{"compound": "AgICl₆", "space_group": "Fm3̄m", "method": "LDA", "longitudinal wave speed cL in a polycrystal [km/s]": 4.416, "polycrystalline shear wave velocity [km/s]": 2.115, "Debye temperature from elastic wave velocities [K]": 222.8}
{"compound": "Cs₄PI", "space_group": "C2/m", "method": "PBEsol", "remark": "doubtful: it relaxed to a cell whose proportions differ from the given one's by over 8%", "highest phonon frequency at q = 0 for the cell used in the calculation [cm-1]": 178.0}
{"compound": "Ca₃As₂P", "space_group": "P6̄2m", "method": "r2SCAN", "volume per atom [Å³/atom]": 25.5}
{"compound": "MgCuInSn", "space_group": "P3m1", "method": "LDA", "DOS within ~0.2 eV of EF [states/eV per atom]": 0.282}